Computed values

With PBE0, we obtain for Ta_{Hf}–Mg_{Hf} in ferroelectric orthorhombic hafnia (remark: the host may rearrange around Mg_Hf–Ta_Hf(+2); a lower state of Mg_Hf–Ta_Hf(+2) may be missing; the host may rearrange around Mg_Hf(+1)) an E_bind (Mg_{Hf}• + Ta_{Hf}• ⇌ (Mg_{Hf}-Ta_{Hf})••, > 0 is attractive) of 0.52 eV.